DFT results

We ran r2SCAN with independent particles and HSE06's gap, at long wavelengths on CuGa2O2(PO4) [C2/c, monoclinic] (gap: HSE06, wavelength: 589, thickness: 500) and found that its long-wavelength refractive index (IPA) is 1.53 and its long-wavelength birefringence in the independent-particle approximation is 0.093.